orthorhombic Sr2CoO4 in Pmmn, no. 59; r²SCAN+U; plasma energy ħω_p: 1.77 eV; rms electron group velocity at E_F: 5.79 ×10⁵ m/s; ρ_0λ product: 90.3 ×10⁻¹⁶ Ω m²; lowest plasma frequency ω_p: 0.18 eV; largest principal value of ω_p: 3.05 eV; ρ × λ (best axis): 30.6 ×10⁻¹⁶ Ω m²
monoclinic CaMn4O8 in C2/m, no. 12; r²SCAN+U; Pugh's ratio B/G: 1.70; longitudinal sound velocity: 6.35 km s⁻¹; transverse elastic wave velocity v_t: 3.65 km s⁻¹; average acoustic velocity: 4.05 km s⁻¹; Debye temperature (Θ_D): 512 K; minimum lattice thermal conductivity: 1.4 W m⁻¹ K⁻¹
cubic Cs4SrNp3O12 in Im-3m, no. 229; r²SCAN; magnetization M: 0.0 μB per atom
tetragonal V8Mo in I4/mmm, no. 139; r²SCAN; molybdenum electric field gradient (V_zz): 2.44 ×10²¹ V/m²; Mo-site field-gradient asymmetry parameter: 0.47; magnitude of e²qQ/h at the Mo site: 1.30 MHz; highest ν_NQR(Mo): 0.374 MHz
HfFeRuGa in I-4m2, 99Ru Mössbauer spectrum; r²SCAN; chemical isomer shift of Ru relative to ruthenium metal: -0.31 mm/s; Ru quadrupole coupling constant: 0.02 mm/s; ruthenium electric field gradient (V_zz): 0.25 ×10²¹ V/m²; Ru-site field-gradient asymmetry parameter: 0.00
orthorhombic Cs2SrBr4 in Cmce, no. 64; r²SCAN+rVV10; Cs 5p orbital occupancy per atom: 6.0; occupied Cs 5p band centre relative to the VBM: -6.43 eV; Br 4p orbital occupancy per atom: 5.8; occupied Br 4p band centre relative to the VBM: -0.68 eV
rhombohedral BaSrIrGa in R3m, no. 160; r²SCAN+rVV10; G: 7.6 GPa; E: 20.9 GPa; lateral contraction ratio ν: 0.37; D_calc: 5.89 g cm⁻³; bulk modulus (K): 23.1 GPa; Ranganathan–Ostoja-Starzewski anisotropy index: 4.8
trigonal Cu2MgS2 in P-3m1, no. 164; r²SCAN; copper electric field gradient (V_zz): 0.32 ×10²¹ V/m²; Cu-site field-gradient asymmetry parameter: 0.00; magnitude of e²qQ/h at the Cu site: 1.68 MHz; highest ν_NQR(Cu): 0.841 MHz; magnesium electric field gradient (V_zz): 0.154 ×10²¹ V/m²; Mg-site field-gradient asymmetry parameter: 0.00